Within PBEsol, a (110)-oriented surface of Rh4Al (space group I4/m, tetragonal) (16.9 Å thick) is found to have a surface energy per unit area of 2.87 J/m^2.

Within HSEsol, a (100)-oriented surface of CoAu2Zn5 (space group I4/mmm, tetragonal) (9.8 Å thick) (remark: doubtful: it includes the strain energy of another functional's geometry) is found to have a surface energy per unit area of 1.38 J/m^2.

Within PET-OMat-S (machine-learned potential), a (100)-oriented surface of Pb4SnSSe4 (space group I4/m, tetragonal) (14.3 Å thick) is found to have a surface energy per unit area of 0.24 J/m^2.

A (001)-oriented surface of BaAg2GeS4 (space group I222, orthorhombic) (4.0 Å thick) was studied in r2SCAN, where its surface energy per unit area equals 0.41 J/m^2.

A (111)-oriented surface of MgGa3 (space group Pm-3m, cubic) (9.5 Å thick) was studied in r2SCAN+SOC (remark: doubtful), where its surface energy per unit area equals 0.54 J/m^2.

Within PBEsol, a (110)-oriented surface of SnHgS2 (space group P-1, triclinic) (9.2 Å thick) is found to have a surface energy per unit area of 0.27 J/m^2.

Within WC, a (110)-oriented surface of YSc8 (space group I4/mmm, tetragonal) (6.9 Å thick) (remark: doubtful: it includes the strain energy of another functional's geometry) is found to have a surface energy per unit area of 1.33 J/m^2.

A (100)-oriented surface of MoPd2 (space group Cmcm, orthorhombic) (8.2 Å thick) was studied in HSE06 (remark: doubtful: it includes the strain energy of another functional's geometry), where its surface energy per unit area equals 2.34 J/m^2.